Simulation summary

At the PET-OMAD-S+D3(BJ) (machine-learned potential) level, monoclinic Ag2GaInSe2Te2 (C2) (remark: without LO-TO splitting) shows a highest phonon wavenumber at q = 0 (without LO–TO splitting) of 232 cm⁻¹.